With TASK, we obtain for an O vacancy with added F near the interface of monoclinic HfO2(001) on amorphous SiO2 (0.6 Å into the amorphous SiO2 from interface 1) (remark: one site in one model; includes a wider rearrangement of the stack; its depth differs with its charge; the same calculation in HSE06 missed its lab check) a thermodynamic transition level ε(+1/-1) referenced to the valence band maximum of monoclinic HfO2 of 4.41 eV.